formula	space group	case	theory	result
monoclinic Sn2Cu3Ag3	Pm	-	r2SCAN	DOS within ~0.2 eV of EF 0.279 states/eV per atom
cubic RhFe3	Fm-3m	-	WC	DOS within ~0.2 eV of EF 0.720 states/eV per atom; mean Fermi velocity ⟨vF⟩ 2.707 10⁵ m/s; spin polarisation near the Fermi level 4.46 %; maximum site-projected spin moment 2.749 Bohr magnetons
CuSbF2Br2	P4mm	on the lattice of CuSbF2Cl2	PBE+D3(BJ)	DOS within ~0.2 eV of EF 0.093 states/eV per atom
orthorhombic InHfBaGe2	Cmmm	-	PBE	DOS within ~0.2 eV of EF 0.391 states/eV per atom
MgCAg3	Pm-3m	-	r2SCAN	DOS within ~0.2 eV of EF 0.153 states/eV per atom
In4BP3Sb2	R3m	-	PBEsol	DOS within ~0.2 eV of EF 0.162 states/eV per atom
C40 VSi2	-	-	optB86b-vdW	DOS within ~0.2 eV of EF 0.563 states/eV per atom
orthorhombic Ni6PtFe	Pmm2	(001) in-plane biaxial strain of +1.5%, no out-of-plane cell relaxation	PBEsol	DOS within ~0.2 eV of EF 1.307 states/eV per atom; spin polarisation near the Fermi level -70.47 %; maximum site-projected spin moment 2.898 Bohr magnetons; average in-plane stress (σxx + σyy)/2 (tensile > 0) 7.139 GPa
tetragonal AlCrW2N2	P4mm	ε_biax = -1% in the (001) plane	r2SCAN	DOS within ~0.2 eV of EF 0.568 states/eV per atom
cubic TiCuLa2Se6	Fm-3m	-	PBEsol	DOS within ~0.2 eV of EF 0.334 states/eV per atom
epsilon-TaN	P-62m	ε_biax = -0.75% in the (10-10) plane	PBEsol	DOS within ~0.2 eV of EF 0.095 states/eV per atom; ΔE vs. the undeformed cell 2.638 meV per atom; average in-plane stress (σxx + σyy)/2 (tensile > 0) -5.111 GPa
rhombohedral PbGa	R-3m	-	optB86b-vdW	DOS within ~0.2 eV of EF 0.451 states/eV per atom; mean Fermi velocity ⟨vF⟩ 11.96 10⁵ m/s